r2SCAN ΔSCF on r2SCAN+rVV10 geometries predicts that a surface O atom (bonded to H and 3 Al; 0.1 Å below the adsorbate-free surface's top heavy atom) beside the adsorbed product of the step NH3 → NH2* + H* (NH3 dissociates at a bond to H) on bare α-Al2O3(0001) (coverage 0.73 per nm²) (remark: the product may have lower forms) has a core-level O 1s binding energy (from the vacuum level of the adsorbate-free surface, calibrated to one measured line) of 537.76 eV, a core-level O 1s binding-energy shift (relative to the substrate's own line) of 2.42 eV, an initial-state part of the O 1s shift (relative to the substrate's own line) of 1.63 eV and a final-state (screening) part of the O 1s shift (relative to the substrate's own line) of 0.79 eV.
DFT-r2SCAN gives an O atom (bonded to 3 In; 1.71 Å from the defect) at interstitial H (charge +1; as a hydroxyl; nearest metals Zn at 2.5 Å, Zn at 2.5 Å, In at 2.7 Å, In at 3.0 Å and In at 3.0 Å) in amorphous InZnO_x (In/Zn = 1/1) (remark: not checked against measurements; a learned potential made the glass; without the cell's charged background, about 0.2 eV higher per unit of positive charge; with the core hole its sign may differ) an initial-state O 1s binding-energy shift (relative to its element's mean in the defect-free film) of 0.16 eV and an initial-state O 1s binding-energy shift (relative to the same atom without the defect) of 0.40 eV.